DFT results

When Al2Ta3Ti3C4 (space group P-3m1) is calculated with DFT-r2SCAN, the density of states N(E) averaged over approximately E_F ± 0.4 eV is 0.297 states/eV per atom.

We ran DFT (LDA) on Si-site P in SnGeSi (space group P-3m1) (doped with 25% phosphorus) (remark: doubtful) and found that its density of states N(E) averaged over approximately E_F ± 0.4 eV is 0.136 states/eV per atom.

We ran MS2 on SnCoAu2 (space group P4mm) (remark: doubtful: the cell isn't fully relaxed) and found that its density of states N(E) averaged over approximately E_F ± 0.4 eV is 0.410 states/eV per atom, its spin polarisation of the electronic states near the Fermi level is -24.16 % and its largest local spin magnetic moment μ_spin is 1.800 Bohr magnetons.

Measurements on MnS2 (Pa-3) find an ordered moment of 5 μB (for Mn, 4.2 K). We ran DFT-PBE on MnS2 (space group Fd-3m) and found that its density of states N(E) averaged over approximately E_F ± 0.4 eV is 0.358 states/eV per atom and its largest local spin magnetic moment μ_spin is 2.710 Bohr magnetons.

We ran DFT-r2SCAN on Cu-site Zn in CuCaP (space group P6_3/mmc) (1/8 substitution) (remark: doubtful) and found that its density of states N(E) averaged over approximately E_F ± 0.4 eV is 0.206 states/eV per atom.

We ran DFT-PBE on SnRuBa2O6 (space group Fm-3m) (remark: doubtful) and found that its density of states N(E) averaged over approximately E_F ± 0.4 eV is 0.376 states/eV per atom and its spin polarisation of the electronic states near the Fermi level is -68.97 %.

We ran PBE+D3(BJ) on W3NbS4Se4 (space group Pm) and found that its density of states N(E) averaged over approximately E_F ± 0.4 eV is 0.251 states/eV per atom.

When a neutral C-site vacancy in ZrHfC2 (space group R-3m) (periodic cell with 28 atoms) is calculated with WC, the density of states N(E) averaged over approximately E_F ± 0.4 eV is 0.200 states/eV per atom.

We ran DFT (LDA) on As substituting for Se (site 7 of 7) in Ti4SSe7 (space group Pm) (1 in 28) and found that its density of states N(E) averaged over approximately E_F ± 0.4 eV is 0.450 states/eV per atom.

When La-site Ba in Al6La (space group P4/nbm) (1/4 substitution) is calculated with DFT-PBEsol, the density of states N(E) averaged over approximately E_F ± 0.4 eV is 0.311 states/eV per atom.

When Sn2Au7Rb3Cs (space group R3m) is calculated with DFT-r2SCAN, the density of states N(E) averaged over approximately E_F ± 0.4 eV is 0.254 states/eV per atom and the ΔE_mix vs. R-3m Cs4Au7Sn2 and R-3m Rb4Au7Sn2 is 1.411 meV/atom.

We ran SCAN on Ti-site Ta (next to 4 Mo and 4 Ru) in CoRuMoTi3 (space group P4mm) (biaxial ε_∥ = +0.5% on (001), 16.7% Ta) and found that its density of states N(E) averaged over approximately E_F ± 0.4 eV is 0.613 states/eV per atom, its spin polarisation of the electronic states near the Fermi level is 17.96 %, its net spin magnetic moment per cell is 0.783 Bohr magnetons and its largest local spin magnetic moment μ_spin is 1.293 Bohr magnetons.